Formula	Symmetry	System	Method	Remark	Result
orthorhombic Mn1 Pt2 Zn8 (001) surface	Immm	thickness t = 10.5 Å	hybrid DFT (HSE06)	not the ground state	vacuum work function 4.3 eV
rhombohedral Ag2 Mg4 Pd1 Sn1	R-3m	v_Mg⁰ (14-fold site), 32-atom simulation cell, with respect to the elemental phases	SG4	doubtful: it includes the strain energy of another functional's geometry	formation enthalpy 1.2 eV